Calculated properties

PBEsol at r2SCAN's lattice run on diamond cubic Si, substitutional In paired with substitutional B (InSi–BSi), charge 0, C3v symmetry, local vibrational mode: the only one, 2-fold degenerate (remark: the structure may be metastable in r2SCAN; the ground state's spin is unsure) finished: vibrational wavenumber in the harmonic approximation using a cell with 64 sites and a single k point = 673 cm⁻¹